Computed values

According to optB88-vdW//rev-vdW-DF2, SiH<sub>3</sub>CH<sub>3</sub> adsorbed on (112)-oriented, Si-terminated tetragonal WSi<sub>2</sub> after prior adsorption of 12.9 O atoms/nm² (slab area 1.24 × 10⁻¹⁴ cm² per cell) (remark: the same calculation in rev-vdW-DF2 missed its lab check on clean surfaces; the surface itself rearranges; may include a further rebuilding of the surface) has an adsorption energy (negative if bound) of -0.69 eV.
At the r²SCAN+rVV10//rev-vdW-DF2 level, SiH<sub>4</sub> on Si-terminated NbSi<sub>2</sub>(10-12) with 7.8 preadsorbed CH<sub>3</sub>O per nm² (slab area 1.53 × 10⁻¹⁴ cm² per cell) (remark: the same calculation in rev-vdW-DF2 missed its lab check on clean surfaces; the surface itself rearranges; an adsorbed state may be short-lived; it may split as it lands) shows an adsorption energy (negative if bound) of -0.18 eV.